We ran r²SCAN on Ge substituting for Bi in LaGaSbBi in P21 (1 in 8) (remark: doubtful) and found that its substitution energy E_sub is 0.5 eV.

We ran PET-OMAD-S (machine-learned potential) on W substituting for Ti (site 2 of 2) in C2PSnTi4 in P-6m2 (1/16 substitution) and found that its substitution energy E_sub is 1.4 eV.

When Si substituting for Ge in Sr2Au4Al3Ge in P-4m2 (1 in 4) is calculated with r²SCAN, the substitution energy E_sub is 0.0 eV.

We ran PET-MAD-S 1.6 (machine-learned potential) on Mo substituting for W in Nb4WC2N3 in P-6m2 (1 in 4) and found that its substitution energy E_sub is -0.1 eV.